{"formula": "GeSiON2", "sg": "P2_1", "case": "temperature: 600 K", "xc": "r2SCAN", "median mean free path (MFP) of heat-conducting phonons [nm]": 120, "median speed of heat-carrying phonons [km/s]": 4.4, "median phonon lifetime (heat-carrying modes) [ps]": 19}
{"formula": "AgMg2InTe4", "sg": "I-42m", "case": "at 300 K", "xc": "r2SCAN+rVV10", "median mean free path (MFP) of heat-conducting phonons [nm]": 78, "median speed of heat-carrying phonons [km/s]": 1.6, "median phonon lifetime (heat-carrying modes) [ps]": 48}
{"formula": "Ba3MnSn2O9", "sg": "P-3m1", "case": "at 300 K", "xc": "r2SCAN+U", "median mean free path (MFP) of heat-conducting phonons [nm]": 49, "median speed of heat-carrying phonons [km/s]": 3.4, "median phonon lifetime (heat-carrying modes) [ps]": 13}
{"formula": "Sr2CuO2F2", "sg": "I4/mmm", "case": "temperature: 300 K", "xc": "r2SCAN", "median mean free path (MFP) of heat-conducting phonons [nm]": 20, "median speed of heat-carrying phonons [km/s]": 2.9, "median phonon lifetime (heat-carrying modes) [ps]": 6.8}
{"formula": "Sm4O4Se3", "sg": "Amm2", "case": "temperature: 300 K", "xc": "r2SCAN", "median mean free path (MFP) of heat-conducting phonons [nm]": 19, "median speed of heat-carrying phonons [km/s]": 2.3, "median phonon lifetime (heat-carrying modes) [ps]": 9.9}
{"formula": "cesium beryllium borate fluoride", "sg": "R32", "case": "temperature: 300 K", "xc": "r2SCAN", "median mean free path (MFP) of heat-conducting phonons [nm]": 5.3, "median speed of heat-carrying phonons [km/s]": 3.7, "median phonon lifetime (heat-carrying modes) [ps]": 1.3}
{"formula": "Mg2ZnF6", "sg": "P-3m1", "case": "temperature: 600 K", "xc": "r2SCAN", "median mean free path (MFP) of heat-conducting phonons [nm]": 8.9, "median speed of heat-carrying phonons [km/s]": 2.8, "median phonon lifetime (heat-carrying modes) [ps]": 2.6}
{"formula": "Cu6TaNbS8", "sg": "P-4m2", "case": "at 300 K", "xc": "r2SCAN", "median mean free path (MFP) of heat-conducting phonons [nm]": 50, "median speed of heat-carrying phonons [km/s]": 2.1, "median phonon lifetime (heat-carrying modes) [ps]": 20}
{"formula": "Mg5Ni3O8", "sg": "R-3m", "case": "temperature: 300 K", "xc": "r2SCAN+U", "median mean free path (MFP) of heat-conducting phonons [nm]": 82, "median speed of heat-carrying phonons [km/s]": 4.8, "median phonon lifetime (heat-carrying modes) [ps]": 17}
{"formula": "K2Li2USe4", "sg": "C2/m", "case": "temperature: 300 K", "xc": "r2SCAN+rVV10", "median mean free path (MFP) of heat-conducting phonons [nm]": 16, "median speed of heat-carrying phonons [km/s]": 1.8, "median phonon lifetime (heat-carrying modes) [ps]": 9.3}
{"formula": "beta-cuprous tetrachloroaluminate", "case": "temperature: 300 K", "xc": "r2SCAN+rVV10", "median mean free path (MFP) of heat-conducting phonons [nm]": 13, "median speed of heat-carrying phonons [km/s]": 1.6, "median phonon lifetime (heat-carrying modes) [ps]": 7.8}
{"formula": "Mg4GeSi", "sg": "R-3m", "case": "at 600 K", "xc": "r2SCAN", "median mean free path (MFP) of heat-conducting phonons [nm]": 11, "median speed of heat-carrying phonons [km/s]": 3.3, "median phonon lifetime (heat-carrying modes) [ps]": 3.0}
{"formula": "ZrSnO4", "sg": "I-4m2", "case": "temperature: 600 K", "xc": "r2SCAN", "median mean free path (MFP) of heat-conducting phonons [nm]": 19, "median speed of heat-carrying phonons [km/s]": 3.3, "median phonon lifetime (heat-carrying modes) [ps]": 5.1}
{"formula": "Zr3Te", "sg": "I-4", "case": "at 600 K", "xc": "r2SCAN", "median mean free path (MFP) of heat-conducting phonons [nm]": 18, "median speed of heat-carrying phonons [km/s]": 2.3, "median phonon lifetime (heat-carrying modes) [ps]": 7.3}
{"formula": "Cu2Cr3SnS8", "sg": "R-3m", "case": "at 600 K", "xc": "r2SCAN", "median mean free path (MFP) of heat-conducting phonons [nm]": 110, "median speed of heat-carrying phonons [km/s]": 2.9, "median phonon lifetime (heat-carrying modes) [ps]": 31}
{"formula": "feldspar-type SrGa2Si2O8", "case": "temperature: 300 K", "xc": "r2SCAN", "median mean free path (MFP) of heat-conducting phonons [nm]": 4.5, "median speed of heat-carrying phonons [km/s]": 2.3, "median phonon lifetime (heat-carrying modes) [ps]": 1.8}
{"formula": "MnSb2O4", "sg": "P4_2/mbc", "case": "temperature: 300 K", "xc": "r2SCAN+U", "median mean free path (MFP) of heat-conducting phonons [nm]": 16, "median speed of heat-carrying phonons [km/s]": 1.9, "median phonon lifetime (heat-carrying modes) [ps]": 9.8}
{"formula": "lead monosulfide", "sg": "Pnma", "case": "temperature: 300 K", "xc": "r2SCAN+rVV10", "median mean free path (MFP) of heat-conducting phonons [nm]": 8.5, "median speed of heat-carrying phonons [km/s]": 1.5, "median phonon lifetime (heat-carrying modes) [ps]": 6.8}
{"formula": "Ca3BN3", "sg": "P4/mmm", "case": "at 600 K", "xc": "r2SCAN", "median mean free path (MFP) of heat-conducting phonons [nm]": 8.4, "median speed of heat-carrying phonons [km/s]": 3.6, "median phonon lifetime (heat-carrying modes) [ps]": 2.3}
{"formula": "zincochromite (zinc chromite)", "case": "temperature: 600 K", "xc": "r2SCAN+U", "median mean free path (MFP) of heat-conducting phonons [nm]": 91, "median speed of heat-carrying phonons [km/s]": 3.7, "median phonon lifetime (heat-carrying modes) [ps]": 21}
{"formula": "RbLi6(BO3)2F", "sg": "Pnma", "case": "temperature: 300 K", "xc": "r2SCAN", "median mean free path (MFP) of heat-conducting phonons [nm]": 4.5, "median speed of heat-carrying phonons [km/s]": 2.2, "median phonon lifetime (heat-carrying modes) [ps]": 1.9}
{"formula": "PdSO4", "sg": "P42/m", "case": "at 300 K", "xc": "r2SCAN", "median mean free path (MFP) of heat-conducting phonons [nm]": 45, "median speed of heat-carrying phonons [km/s]": 2.5, "median phonon lifetime (heat-carrying modes) [ps]": 17}
{"formula": "CuAlTeS", "sg": "Cc", "case": "temperature: 300 K", "xc": "r2SCAN", "median mean free path (MFP) of heat-conducting phonons [nm]": 200, "median speed of heat-carrying phonons [km/s]": 2.5, "median phonon lifetime (heat-carrying modes) [ps]": 68}
{"formula": "calcium lanthanum sulphide", "sg": "I-42d", "case": "temperature: 300 K", "xc": "r2SCAN", "median mean free path (MFP) of heat-conducting phonons [nm]": 20, "median speed of heat-carrying phonons [km/s]": 2.5, "median phonon lifetime (heat-carrying modes) [ps]": 7.2}
{"formula": "Cu4SnP10", "sg": "R3m", "case": "temperature: 300 K", "xc": "r2SCAN", "median mean free path (MFP) of heat-conducting phonons [nm]": 9.2, "median speed of heat-carrying phonons [km/s]": 2.1, "median phonon lifetime (heat-carrying modes) [ps]": 5.2}
{"formula": "Mg3WN4", "sg": "Pmn2_1", "case": "temperature: 600 K", "xc": "r2SCAN", "median mean free path (MFP) of heat-conducting phonons [nm]": 82, "median speed of heat-carrying phonons [km/s]": 3.4, "median phonon lifetime (heat-carrying modes) [ps]": 21}
{"formula": "Ag2CuF6", "sg": "P2_1/c", "case": "temperature: 300 K", "xc": "r2SCAN", "median mean free path (MFP) of heat-conducting phonons [nm]": 4.9, "median speed of heat-carrying phonons [km/s]": 1.7, "median phonon lifetime (heat-carrying modes) [ps]": 2.7}
{"formula": "K2B2Se7", "sg": "C2/c", "case": "temperature: 600 K", "xc": "r2SCAN+rVV10", "median mean free path (MFP) of heat-conducting phonons [nm]": 9.5, "median speed of heat-carrying phonons [km/s]": 1.5, "median phonon lifetime (heat-carrying modes) [ps]": 5.4}
{"formula": "Sr3BiN", "sg": "P6_3/mmc", "case": "temperature: 600 K", "xc": "r2SCAN+rVV10", "median mean free path (MFP) of heat-conducting phonons [nm]": 6.9, "median speed of heat-carrying phonons [km/s]": 2.2, "median phonon lifetime (heat-carrying modes) [ps]": 2.8}
{"formula": "Ba6Y2W3O18", "sg": "R-3m", "case": "temperature: 300 K", "xc": "r2SCAN", "median mean free path (MFP) of heat-conducting phonons [nm]": 7.9, "median speed of heat-carrying phonons [km/s]": 2.2, "median phonon lifetime (heat-carrying modes) [ps]": 4.0}
{"formula": "ZnInGaS4", "sg": "I-4", "case": "at 300 K", "xc": "r2SCAN", "median mean free path (MFP) of heat-conducting phonons [nm]": 140, "median speed of heat-carrying phonons [km/s]": 2.5, "median phonon lifetime (heat-carrying modes) [ps]": 56}
{"formula": "scandium oxide bromide", "sg": "Pmmn", "case": "temperature: 600 K", "xc": "r2SCAN+rVV10", "median mean free path (MFP) of heat-conducting phonons [nm]": 2.5, "median speed of heat-carrying phonons [km/s]": 3.1, "median phonon lifetime (heat-carrying modes) [ps]": 0.93}